{"compound": "trigonal CdHgZn₂S₄", "space_group": "P3m1, #156", "system": "(0001) in-plane biaxial strain of +1.2%", "method": "DFT (PBEsol)", "lowest optical phonon at the zone centre (negative if imaginary) [cm⁻¹]": 28.32}
{"compound": "tetragonal LuIn₂Si", "space_group": "P4/mmm, #123", "method": "DFT (PBEsol)", "lowest optical phonon at the zone centre (negative if imaginary) [cm⁻¹]": 55.84}
{"compound": "orthorhombic TiTa₂Al₉", "space_group": "Fmmm, #69", "system": "(001) in-plane biaxial strain of +0.5%", "method": "PET-OMat-S (machine-learned potential)", "lowest optical phonon at the zone centre (negative if imaginary) [cm⁻¹]": 81.84}
{"compound": "Co2NiSi6", "space_group": "P-3m1", "system": "-2.4% biaxial strain in the (0001) plane", "method": "SevenNet-0 (machine-learned potential)", "lowest optical phonon at the zone centre (negative if imaginary) [cm⁻¹]": 77.80}
{"compound": "rhombohedral Mn₃ZnO₄", "space_group": "R3̄m, #166", "method": "MACE-MPA-0 (machine-learned potential)", "lowest optical phonon at the zone centre (negative if imaginary) [cm⁻¹]": 85.07}
{"compound": "orthorhombic WMoN₂", "space_group": "Pmm2, #25", "system": "(001) in-plane biaxial strain of +3%", "method": "DFT (PBE)", "lowest optical phonon at the zone centre (negative if imaginary) [cm⁻¹]": -120.9}
{"compound": "monoclinic TaW₇", "space_group": "P2/m, #10", "method": "EAM (force field)", "lowest optical phonon at the zone centre (negative if imaginary) [cm⁻¹]": 86.22}
{"compound": "orthorhombic TiMo", "space_group": "Cmmm, #65", "method": "MACE-MPA-0 (machine-learned potential)", "lowest optical phonon at the zone centre (negative if imaginary) [cm⁻¹]": 168.6}
{"compound": "rhombohedral SiGe", "space_group": "R3m, #160", "system": "(0001) in-plane biaxial strain of +1%", "method": "DFT (PBE)", "lowest optical phonon at the zone centre (negative if imaginary) [cm⁻¹]": 89.28}
{"compound": "quartz (SiO₂)", "space_group": "P3₂21, #154", "system": "[11̄00] axis strained uniaxially by +2%", "method": "CHGNet 0.3.0+D3(BJ) (machine-learned potential)", "lowest optical phonon at the zone centre (negative if imaginary) [cm⁻¹]": 108.3}
{"compound": "rhombohedral Ba₂LaTaO₆", "space_group": "R3̄, #148", "system": "(0001)-plane biaxial strain: +4.5%, cell clamped out of plane", "method": "r2SCAN meta-GGA", "lowest optical phonon at the zone centre (negative if imaginary) [cm⁻¹]": 54.61}
{"compound": "orthorhombic GeS", "system": "(100) in-plane biaxial strain of +3.6%", "method": "r2SCAN+rVV10", "lowest optical phonon at the zone centre (negative if imaginary) [cm⁻¹]": 46.55}
{"compound": "trigonal Ga₆Al₂SbAs₇", "space_group": "P3m1, #156", "method": "MACE-MPA-0 (machine-learned potential)", "lowest optical phonon at the zone centre (negative if imaginary) [cm⁻¹]": 26.44}
{"compound": "GeSnO4", "space_group": "P-4m2", "system": "on the lattice of HfSnO4", "method": "PET-OMAD-S (machine-learned potential)", "lowest optical phonon at the zone centre (negative if imaginary) [cm⁻¹]": -62.79}
{"compound": "CaZnO2", "space_group": "P-6m2", "method": "MACE-MPA-0 (machine-learned potential)", "lowest optical phonon at the zone centre (negative if imaginary) [cm⁻¹]": -139.7}
{"compound": "2H-SiC", "space_group": "P63mc", "system": "-0.5% uniaxial strain along [0001]", "method": "PET-OMAD-S (machine-learned potential)", "lowest optical phonon at the zone centre (negative if imaginary) [cm⁻¹]": 256.0}
{"compound": "LuTaO4", "space_group": "Cmmm", "method": "MACE-MPA-0 (machine-learned potential)", "lowest optical phonon at the zone centre (negative if imaginary) [cm⁻¹]": -83.27}
{"compound": "B20 FeSi", "system": "(001) in-plane biaxial strain of +1.6%", "method": "DFT (PBEsol)", "lowest optical phonon at the zone centre (negative if imaginary) [cm⁻¹]": 202.8}
{"compound": "MgTe", "space_group": "P63mc", "method": "DFT (PBEsol)", "lowest optical phonon at the zone centre (negative if imaginary) [cm⁻¹]": 28.57, "mean electronic relative permittivity": 5.585}
{"compound": "Fe6PdNi", "space_group": "P4/mmm", "method": "PET-OMat-S (machine-learned potential)", "remark": "doubtful: it relaxed to a cell whose proportions differ from the given one's by over 8%", "lowest optical phonon at the zone centre (negative if imaginary) [cm⁻¹]": 132.1}
{"compound": "Tl", "space_group": "P63/mmc", "system": "-1% biaxial strain in the (0001) plane", "method": "r2SCAN meta-GGA", "remark": "doubtful: the k-mesh, or the interpolation on it, may be too coarse", "lowest optical phonon at the zone centre (negative if imaginary) [cm⁻¹]": 30.00}
{"compound": "rhombohedral InAlO₃", "space_group": "R32, #155", "method": "DFT (PBE)", "lowest optical phonon at the zone centre (negative if imaginary) [cm⁻¹]": 141.8}
{"compound": "tetragonal Ba₂ZrTiO₆", "space_group": "P4/mmm, #123", "system": "(100)-plane biaxial strain: +1%, cell clamped out of plane", "method": "rigid-ion Morse (force field)", "lowest optical phonon at the zone centre (negative if imaginary) [cm⁻¹]": 100.4}
{"compound": "AlB2-type TaB2", "space_group": "P6/mmm", "method": "CHGNet 0.3.0 (machine-learned potential)", "lowest optical phonon at the zone centre (negative if imaginary) [cm⁻¹]": -107.6}
{"compound": "MgZrAgTl", "space_group": "F-43m", "method": "r2SCAN meta-GGA", "lowest optical phonon at the zone centre (negative if imaginary) [cm⁻¹]": 86.45}
{"compound": "monoclinic MgCu₃O₄", "space_group": "Pm, #6", "method": "SevenNet-l3i5 (machine-learned potential)", "lowest optical phonon at the zone centre (negative if imaginary) [cm⁻¹]": 58.98}
{"compound": "trigonal BAlN₂", "space_group": "P3m1, #156", "method": "DFT (PBE)", "lowest optical phonon at the zone centre (negative if imaginary) [cm⁻¹]": 304.7, "mean electronic relative permittivity": 4.904, "long-wavelength refractive index (mean over directions)": 2.215, "birefringence (extraordinary less ordinary index)": -0.008}
{"compound": "monoclinic Ti₂SiGe", "space_group": "C2/m, #12", "system": "(001) in-plane biaxial strain of +2.4%", "method": "RPBE", "lowest optical phonon at the zone centre (negative if imaginary) [cm⁻¹]": 80.92}
{"compound": "Th2SbN2", "space_group": "I4/mmm", "system": "-1% biaxial strain in the (001) plane", "method": "DFT (PBEsol)", "lowest optical phonon at the zone centre (negative if imaginary) [cm⁻¹]": 71.26}
{"compound": "trigonal InAl₂Bi₃", "space_group": "P3m1, #156", "method": "PET-MAD-S 1.6 (machine-learned potential)", "lowest optical phonon at the zone centre (negative if imaginary) [cm⁻¹]": 30.25}
{"compound": "anatase TiO2", "space_group": "I41/amd", "system": "+2% biaxial strain in the (001) plane", "method": "r2SCAN meta-GGA", "lowest optical phonon at the zone centre (negative if imaginary) [cm⁻¹]": 128.5}
{"compound": "orthorhombic MgW", "space_group": "Cmmm, #65", "system": "(001)-plane biaxial strain: +1.5%, cell clamped out of plane", "method": "PET-OMAD-S (machine-learned potential)", "lowest optical phonon at the zone centre (negative if imaginary) [cm⁻¹]": 98.44}